Computed values

compound  symmetry  case  method  remark  result
Hf4S5Te3  Pm  +1.5% uniaxial strain along [010]  rev-vdW-DF2  -  density of states within about 0.4 eV of the Fermi energy 0.126 states/eV per atom
Si2GeC  P1  -  DFT-PBE  -  density of states within about 0.4 eV of the Fermi energy 0.070 states/eV per atom
Ge4WPbO8  P2/m  keeping the Ge4WSnO8 lattice  DFT-PBE  -  density of states within about 0.4 eV of the Fermi energy 0.240 states/eV per atom
CsOs2S6  Fd-3m  -  DFT-r2SCAN  -  density of states within about 0.4 eV of the Fermi energy 0.932 states/eV per atom
Fe9PtNi2  P4/mmm  15 GPa  DFT-PBEsol  -  density of states within about 0.4 eV of the Fermi energy 1.148 states/eV per atom; degree of spin polarisation around E_F -30.65 %; largest on-site spin moment 2.530 Bohr magnetons
Sn3As4  P63/m  -  DFT-PBEsol  -  density of states within about 0.4 eV of the Fermi energy 0.302 states/eV per atom
TaNb3O8  Cmmm  +1% [001] uniaxial strain  DFT-PBE  -  density of states within about 0.4 eV of the Fermi energy 0.478 states/eV per atom
TaSnPt2S8  P2/m  -  r²SCAN+rVV10  -  density of states within about 0.4 eV of the Fermi energy 0.468 states/eV per atom
TaWS2Se2  P3m1  +2.4% strain along [1-100], no Poisson relaxation  PBE+D3(BJ)  doubtful: the average over energy may be far from the value at the Fermi level itself, and can even change the other way  density of states within about 0.4 eV of the Fermi energy 0.347 states/eV per atom
spinel FeCr2O4  -  -  rSCAN  doubtful  density of states within about 0.4 eV of the Fermi energy 0.384 states/eV per atom; degree of spin polarisation around E_F 98.95 %
La2PbSnS6  P21/c  -3.6% [100] uniaxial strain  RPBE  -  density of states within about 0.4 eV of the Fermi energy 0.208 states/eV per atom
Zr5Bi3As  P63/mcm  -  LAK  -  density of states within about 0.4 eV of the Fermi energy 0.591 states/eV per atom
NbWSSe3  P3m1  -  optB88-vdW  -  density of states within about 0.4 eV of the Fermi energy 0.435 states/eV per atom
Hf6CN5  C2/m  +0.8% uniaxial strain along [100]  DFT-PBE  -  density of states within about 0.4 eV of the Fermi energy 0.266 states/eV per atom; ΔE vs. the undeformed cell 1.107 meV atom⁻¹; σ_uniaxial (tensile > 0) 3.774 GPa
Ti3AlC2  P63/mmc  (0001) plane strained biaxially by +1%  WC  -  density of states within about 0.4 eV of the Fermi energy 0.318 states/eV per atom
W3Mo5N8  Pmm2  Pmm2 order with 56% unlike pairs  DFT-r2SCAN  -  density of states within about 0.4 eV of the Fermi energy 0.354 states/eV per atom; E − E(Pm ordering) 0.080 meV atom⁻¹
AuCuAl4  Cccm  +2.4% [100] uniaxial strain  DFT-PBE  -  density of states within about 0.4 eV of the Fermi energy 0.364 states/eV per atom; ΔE vs. the undeformed cell 2.557 meV atom⁻¹; σ_uniaxial (tensile > 0) 1.882 GPa
Hf6C5  C2/m  -  rSCAN  -  density of states within about 0.4 eV of the Fermi energy 0.212 states/eV per atom
Ba2YCu3O8  P4/mmm  (100) plane strained biaxially by +1.5%  DFT-r2SCAN  -  density of states within about 0.4 eV of the Fermi energy 0.473 states/eV per atom; ΔE vs. the undeformed cell 2.891 meV atom⁻¹; average in-plane normal stress (+ tensile, − compressive) 2.720 GPa
Ru4RhCoAl6  P4mm  (001) plane strained biaxially by +2.25%  WC  doubtful  density of states within about 0.4 eV of the Fermi energy 0.570 states/eV per atom
ScNi6C2Te2  Pm  (100) plane strained biaxially by +1.2%  DFT-PBEsol  -  density of states within about 0.4 eV of the Fermi energy 0.564 states/eV per atom; ΔE vs. the undeformed cell 1.572 meV atom⁻¹; average in-plane normal stress (+ tensile, − compressive) 1.427 GPa
Ti8Mo4CN3  P-3m1  12 GPa  DFT-r2SCAN  -  density of states within about 0.4 eV of the Fermi energy 0.782 states/eV per atom
TiV4Si3  I4/mcm  (001) plane strained biaxially by -1.2%  DFT-r2SCAN  doubtful: the average over energy may be far from the value at the Fermi level itself, and can even change the other way  density of states within about 0.4 eV of the Fermi energy 0.779 states/eV per atom
YMn2GeC  Cmcm  spins ferromagnetic  DFT (LDA)  -  density of states within about 0.4 eV of the Fermi energy 0.767 states/eV per atom; degree of spin polarisation around E_F -1.52 %; largest on-site spin moment 1.041 Bohr magnetons
NbMo3O8  C2/m  -  DFT-PBEsol  doubtful: the average over energy may be far from the value at the Fermi level itself, and can even change the other way  density of states within about 0.4 eV of the Fermi energy 0.418 states/eV per atom
HgSb  Pbca  -  revTPSS  -  density of states within about 0.4 eV of the Fermi energy 0.144 states/eV per atom
AlBAs2  Amm2  -  revPBE+D3(BJ)  -  density of states within about 0.4 eV of the Fermi energy 0.111 states/eV per atom
Ti3CN2  C2/m  -  r²SCAN+D3(BJ)  -  density of states within about 0.4 eV of the Fermi energy 0.337 states/eV per atom
TaW3S8  Pmm2  8 GPa  PBE+D3(BJ)  -  density of states within about 0.4 eV of the Fermi energy 0.217 states/eV per atom
ScHfMo2Ga2  Amm2  -  DFT-PBEsol  doubtful: the average over energy may be far from the value at the Fermi level itself, and can even change the other way  density of states within about 0.4 eV of the Fermi energy 0.718 states/eV per atom
KCo2In9  P6/mmm  (10-10) plane strained biaxially by -1.5%  DFT-PBEsol  -  density of states within about 0.4 eV of the Fermi energy 0.303 states/eV per atom; ΔE vs. the undeformed cell 3.936 meV atom⁻¹; average in-plane normal stress (+ tensile, − compressive) -1.641 GPa
AuFeSe2  Amm2  -  DFT-PBE  -  density of states within about 0.4 eV of the Fermi energy 0.590 states/eV per atom; degree of spin polarisation around E_F -55.95 %; largest on-site spin moment 3.265 Bohr magnetons